DFT results

compound & symmetry & case & functional & remark & result \\
\hline
β-Si$_3$N$_4$(0001) surface with 6.0 NH$_2$/nm² and 6.0 NH/nm² & - & reaction N-H* + SiBr4 → N-SiBr3* + HBr (first ligand exchange), simulation cell of area 1.50 nm² & r2SCAN+rVV10 & - & top of the slab's occupied states referenced to vacuum before the step -4.24 eV; lowest unoccupied eigenvalue of the slab prior to the step (E$_{vac}$ = 0) -0.54 eV; position of the slab's highest filled level on the vacuum scale following the reaction and release of any volatile product -4.88 eV; energy of the slab's lowest unoccupied state relative to the vacuum level after reaction and removal of any gas-phase product -1.62 eV \\
β-gallium sesquioxide & C2/m, no. 12 & point defect $\mathrm{P_{O}}$, O site with Ga coordination number 3 and average bond distance 1.87 Å, supercell moment 1 μB for charge +2, 0 μB for charge +1, metastable atomic arrangement for charge +2 & r²SCAN & one charge is never the lowest (negative U); such values missed their lab check & 1D effective phonon energy ħΩ, charge +2, +2/+1 CCD 30 meV; Franck–Condon energy E$_{FC}$ in final charge state +1, from the ground-state geometry of initial charge state +2 1.01 eV; S$_{HR}$ in charge state +1, from the geometry of charge state +2 25; 1D effective phonon energy ħΩ, charge +1, +2/+1 CCD 34 meV; 0 K emission peak width (FWHM) for capture of a CBM electron by the +2 charge state 0.53 eV \\
bare silicon (001) wafer surface, 2×1 reconstructed & - & reaction Al (adatom) + Si (top layer) → Al (top layer) + Si (adatom) (an adatom's exchange into the top layer), surface supercell of 2.36 nm² & HSE06-D3(BJ)//r2SCAN+rVV10 & not checked against measurements; its electronic state is in doubt & reaction energy (ΔE$_{rxn}$) 0.45 eV \\
AlN(0001) with 3/4 ML of F (1 ML = one per top-layer Al atom) & - & surface Al atom (bonded to 3 N and F; 1.8 Å below the adsorbate-free surface's top heavy atom) beside intact adsorbed WF6, areal coverage of 1.00 per square nanometer & r2SCAN on r2SCAN+rVV10 geometries & the slab has an unscreened polarization field; a bond of the surface opens & Bader effective charge of aluminum in the ground state 2.43 e; Bader charge of Al with the core hole (hole charge included) 2.69 e \\
pristine Pd(111) & - & N atom (in F2N; bonded to 2 F, and to Pd of the surface) of reacted NF3 (split into F2N (on Pd) and F (on Pd)), areal coverage of 0.95 per square nanometer & PBEsol ΔSCF on r2SCAN+rVV10 geometries & its lab check passed, but had no case like this; other products may be lower & N 1s core-level binding energy relative to E$_F$ (calibrated against one experimental peak) 400.83 eV \\
amorphous In2O3 & - & In atom (bonded to 6 O at 2.06 to 2.47 Å), defect-free, quenched sample 5 & r²SCAN & such values missed their lab check, which had only other elements; a learned potential made the glass & ¹¹⁵In quadrupole coupling C_Q (eQV_zz/h) 271 MHz; quadrupolar asymmetry parameter η$_Q$ 0.35 \\
O-site C with added H close to the a-Al$_2$O$_3$/a-InGaZnO$_4$ interface & - & 1.2 Å into the a-InGaZnO$_4$ from interface 1 & HSE06 & one site in one model; a metastable level; the glass itself may hold the carrier; the passivant doesn't stay bonded at the defect; includes a wider rearrangement of the stack; this method missed its lab check & thermodynamic transition level ε(+2/+1) relative to the valence band maximum of amorphous InGaZnO$_4$ 2.44 eV \\
baddeleyite-type hafnium(IV) oxide & - & $\mathrm{W_{Hf}}$-$\mathrm{Va_{O}}$, O site with Hf coordination number 3 and average bond distance 2.08 Å, supercell moment 1 μB for charge +3, 2 μB for charge +2 & HSE06 & the spin is unsure; the pair isn't bound at some charges; the host also self-traps holes; such energies were too low in their lab check & E$_{em}$ for hole capture at q = +2 (vertical, if radiative) 1.85 eV; vertical valence-band-to-defect transition energy, initial charge +3 3.95 eV \\